DFT results

With r2SCAN, we obtain for BaYCuO3 in Cmcm a field gradient Vzz (Cu) of -12.1 ×10²¹ V/m², a field gradient's asymmetry (Cu) of 0.24, a quadrupole coupling size (Cu) of 64.6 MHz and a highest NQR line (Cu) of 32.6 MHz.
With HSE06, we obtain for hexagonal ordered ScTe0.5S0.5 in P6_3/mmc a computed band gap with spin-orbit coupling of 0.00 eV.
Calculations on LiRhF5 in C2/c with HSE06 yield a computed band gap of 2.5 eV.
Calculations on monoclinic V2NaSbO8 in C2/m with r2SCAN shifted to the HSE06 gap yield a refractive index at 589 nm (at 18° from a) of 1.91, a refractive index at 589 nm (along b) of 1.92 and a refractive index at 589 nm (at 18° from c) of 2.03.
Calculations on orthorhombic Co3Mn5 in Cmmm with r2SCAN yield an interband ε2 (3 eV) of 21 and an interband ε2 (5 eV) of 6.9.
With r2SCAN, we obtain for Ba2Sc2O5 in Pnma a mean Bader basin volume (Ba) of 23.6 Å³, a mean Bader basin volume (Sc) of 9.6 Å³ and a mean Bader basin volume (O) of 16.1 Å³.
Calculations on C14H16FN5O3 in P-1 with r2SCAN+rVV10 yield a mean Bader charge (C) of 0.40 e, a mean Bader charge (H) of 0.21 e, a mean Bader charge (O) of -1.22 e, a mean Bader charge (N) of -0.92 e and a mean Bader charge (F) of -0.70 e.
With r2SCAN, we obtain for Ti2SiP3 in P-4m2 an interband ε2 (0.5 eV) of 17, an interband ε2 (0.75 eV) of 17, an interband ε2 (1 eV) of 19, an interband ε2 (1.25 eV) of 15, an interband ε2 (1.5 eV) of 14 and an interband ε2 (2 eV) of 21.
With r2SCAN, we obtain for tetragonal In2AsSe in P4/mmm a plasma frequency of 6.02 eV, a rms Fermi velocity of 12.4 ×10⁵ m/s, a resistivity times mean free path of 16.9 ×10⁻¹⁶ Ω m², a lowest plasma frequency of 5.96 eV, a highest plasma frequency of 6.13 eV and a resistivity times mean free path along best axis of 16.5 ×10⁻¹⁶ Ω m².
Calculations on triclinic C12H8CdN2O3S2 in P-1 with r2SCAN+rVV10 yield an elastic constant (C45) of 0.6 GPa, an elastic constant (C46) of -0.2 GPa and an elastic constant (C56) of -0.2 GPa.
Calculations on monoclinic OsSr2Na3O6 in C2/m with r2SCAN yield a volume of 14 Å³ per atom.
With r2SCAN, we obtain for tetragonal Nb2B in I4/mcm an interband ε2 (0.5 eV) of 43, an interband ε2 (0.75 eV) of 44, an interband ε2 (1 eV) of 41, an interband ε2 (1.25 eV) of 34, an interband ε2 (1.5 eV) of 31 and an interband ε2 (2 eV) of 28.
Calculations on trigonal FeAg2GdO4 in P-3m1 with r2SCAN+U yield a field gradient Vzz (Ag) of -19.6 ×10²¹ V/m², a field gradient's asymmetry (Ag) of 0.01, a field gradient Vzz (Gd) of 7.79 ×10²¹ V/m², a field gradient's asymmetry (Gd) of 0.07, a quadrupole coupling size (Gd) of 239 MHz and a highest NQR line (Gd) of 120 MHz.
With r2SCAN+U, we obtain for monoclinic CrCuF5 in C2/c a formation energy of -2.5 eV per atom.
With r2SCAN+rVV10, we obtain for monoclinic RhLa4Te2Se in P2/m a unscreened plasma energy of free electrons of 2.24 eV, a least unscreened plasma energy over polarisations of 1.63 eV, a lowest plasmon of 13.31 eV, a sunlight absorbed by an opaque piece of 64 %, a daylight through a 10 nm film of 52 % and a width of hyperbolic range of 0.00 eV.
Calculations on rhombohedral AgRb3Te2 in R-3c with HSE06 yield a computed band gap of 2.8 eV.